DFT results

gaseous ScCl2(NMe2), name: dichloro(dimethylamido)scandium by ωB97X-D3(BJ) → Hirshfeld charge on Sc 0.69 e, q_Hirshfeld per Cl atom -0.28 e, sum of Hirshfeld atomic charges in the dimethylamido ligand -0.13 e